Formula & Symmetry & Theory & Hole mass (harmonic mean over directions) [m_e] \\
\hline
ScGa2AlN4 & P-42m & DFT-PBE & 1.681 \\